First-principles data

| Crystal | Symmetry | Case | Functional | Remark | Result |
|---|---|---|---|---|---|
| CdCl2 | - | two-dimensional (2D) nanosheet, +0.8% biaxial strain in its plane | DFT-LDA | - | strain energy per atom 0.199 meV per atom; avg. in-plane σ2D (tension > 0) 0.352 N/m |
| Ge5Si | Imm2 | +1% biaxial strain in the (001) plane | Tersoff (force field) | - | strain energy per atom 2.091 meV per atom; ⟨σ∥⟩ (tension positive) 1.494 GPa |
| ZrTiO4 | Cmmm | +0.75% shear strain between [100] and [001] | rigid-ion Morse (force field) | - | strain energy per atom 0.416 meV per atom; shear stress component 1.533 GPa |
| rock-salt ScS | Fm-3m | +3% biaxial strain in the (111) plane | PET-OMat-S (machine-learned potential) | - | strain energy per atom 10.73 meV per atom; ⟨σ∥⟩ (tension positive) 3.428 GPa |
| Cs2AgBiBr6 | P4/mmm | +4.5% uniaxial strain along [100], other dimensions held | PET-OMAD-S (machine-learned potential) | - | strain energy per atom 9.868 meV per atom; stress along the uniaxial loading direction (positive for tension) 1.799 GPa |
| Pb3HfNb2O9 | Cmmm | +1.2% biaxial strain in the (001) plane | DFT (r2SCAN) | doubtful | strain energy per atom 4.348 meV per atom |
| RbKNb2O6 | P4/mmm | -1.6% uniaxial strain along [001] | SevenNet-l3i5 (machine-learned potential) | - | strain energy per atom 3.937 meV per atom; stress along the uniaxial loading direction (positive for tension) -5.923 GPa |
| Sn3Ge7 | R3m | +0.75% biaxial strain in the (0001) plane | PET-OMat-S (machine-learned potential) | - | strain energy per atom 0.944 meV per atom; ⟨σ∥⟩ (tension positive) 0.716 GPa |
| In4P3As | Cm | +0.5% biaxial strain in the (001) plane | MACE-MPA-0 (machine-learned potential) | - | strain energy per atom 0.408 meV per atom; ⟨σ∥⟩ (tension positive) 0.478 GPa |
| phenacite-type Ge3N4 | - | -3% biaxial strain in the (0001) plane | DFT (PBEsol) | - | strain energy per atom 30.58 meV per atom; ⟨σ∥⟩ (tension positive) -12.65 GPa |
| ZrTiSiGe | Pm | +1.6% uniaxial strain along [010] | SevenNet-l3i5 (machine-learned potential) | - | strain energy per atom 1.498 meV per atom; stress along the uniaxial loading direction (positive for tension) 1.737 GPa |
| high quartz (SiO2) | - | +1% uniaxial strain along [0001], other dimensions held | PBE+D3 | - | strain energy per atom 0.823 meV per atom; stress along the uniaxial loading direction (positive for tension) 1.906 GPa |
| Sr2HfRuO6 | C2/m | +0.5% biaxial strain in the (100) plane | MACE-MPA-0 (machine-learned potential) | - | strain energy per atom 0.643 meV per atom; ⟨σ∥⟩ (tension positive) 1.548 GPa |
| β-Si3N4 | - | -2% biaxial strain in the (10-10) plane | PET-OMat-S+D3(BJ) (machine-learned potential) | - | strain energy per atom 12.51 meV per atom; ⟨σ∥⟩ (tension positive) -9.836 GPa |
| WMo3Ru12 | Pmm2 | -3% uniaxial strain along [001], other dimensions held | PET-OMat-S (machine-learned potential) | - | strain energy per atom 16.18 meV per atom; stress along the uniaxial loading direction (positive for tension) -13.87 GPa |
| Ga3AlO6 | Cm | -2.25% biaxial strain in the (010) plane | DFT (PBEsol) | - | strain energy per atom 12.47 meV per atom; ⟨σ∥⟩ (tension positive) -8.413 GPa |
| Mg2Cu5 | I4/mmm | +3% biaxial strain in the (001) plane | DFT (PBE) | doubtful | strain energy per atom 6.302 meV per atom |
| K6ZnS4 | P63mc | -1.5% uniaxial strain along [11-20] | DFT (PBEsol) | - | strain energy per atom 0.733 meV per atom; stress along the uniaxial loading direction (positive for tension) -0.525 GPa |
| Sc2H3P3O9 | P63/m | +1.2% biaxial strain in the (0001) plane | SevenNet-0 (machine-learned potential) | - | strain energy per atom 0.631 meV per atom; ⟨σ∥⟩ (tension positive) 0.550 GPa |
| ZnSiN2 | R-3m | +3.6% shear strain between [0001] and [11-20] | SevenNet-0 (machine-learned potential) | - | strain energy per atom -0.410 meV per atom; shear stress component -0.303 GPa |
| Cr2VTe4 | C2/m | -3% biaxial strain in the (001) plane | MACE-MPA-0 (machine-learned potential) | - | strain energy per atom 14.04 meV per atom; ⟨σ∥⟩ (tension positive) -3.221 GPa |
| Mo3Cr3Si2 | R32 | +3% uniaxial strain along [0001] | CHGNet 0.3.0 (machine-learned potential) | - | strain energy per atom 5.554 meV per atom; stress along the uniaxial loading direction (positive for tension) 4.505 GPa |
| GeSi7 | R3m | -4.5% biaxial strain in the (0001) plane, other dimensions held | PET-OMAD-S (machine-learned potential) | - | strain energy per atom 59.64 meV per atom; ⟨σ∥⟩ (tension positive) -11.47 GPa |
| WCoCuAl | P4mm | +2% uniaxial strain along [100] | EAM (force field) | - | strain energy per atom 0.805 meV per atom; stress along the uniaxial loading direction (positive for tension) 0.944 GPa |
| fluorite-type CoSi2 | Fm-3m | -0.5% biaxial strain in the (111) plane | GFN1-xTB (tight binding) | - | strain energy per atom 0.447 meV per atom; ⟨σ∥⟩ (tension positive) -1.154 GPa |
| zinc-blende GaAs | - | +1.5% biaxial strain in the (110) plane, other dimensions held | PBEsol+D3(BJ) | - | strain energy per atom 4.949 meV per atom; ⟨σ∥⟩ (tension positive) 2.529 GPa |
| Cd6ZnS7 | Cm | +2.25% shear strain between [100] and [010] | Stillinger-Weber (force field) | - | strain energy per atom 1.590 meV per atom; shear stress component 0.946 GPa |
| InGaAsSb | R3m | +3.6% biaxial strain in the (0001) plane, other dimensions held | MACE-MPA-0 (machine-learned potential) | - | strain energy per atom 25.26 meV per atom; ⟨σ∥⟩ (tension positive) 3.547 GPa |
| C15 LaNi2 | Fd-3m | +1% biaxial strain in the (110) plane | PET-OMat-S (machine-learned potential) | - | strain energy per atom 1.278 meV per atom; ⟨σ∥⟩ (tension positive) 1.242 GPa |
| Li4NbO4 | I4/m | +1% biaxial strain in the (001) plane | DFT (PBEsol) | - | strain energy per atom 0.871 meV per atom; ⟨σ∥⟩ (tension positive) 1.406 GPa |
| Nb3Mo5N8 | Cm | -0.8% uniaxial strain along [100] | PET-MAD-S 1.6 (machine-learned potential) | - | strain energy per atom 0.708 meV per atom; stress along the uniaxial loading direction (positive for tension) -2.757 GPa |
| GaPb3 | P63/mmc | +2% biaxial strain in the (0001) plane | SCAN | doubtful | strain energy per atom 5.739 meV per atom |